First-principles data

Task: estimate the EAM (force field) result for NiPt₃Pd₂Au₂ (space group #42) (+1.5% biaxial strain in the (010) plane).
Answer: average volume per atom 15.1 Å³ per atom

Q: What does SevenNet-0 (machine-learned potential) give for TiNb₃Ru₄ (space group #123) (-1.2% biaxial strain in the (001) plane)?
A: The average volume per atom is 15.8 Å³ per atom.